DFT results

HSE06 run on orthorhombic Ag2AlScSe4 [Pmn2_1] finished: computed VBM–CBM gap = 2.66 eV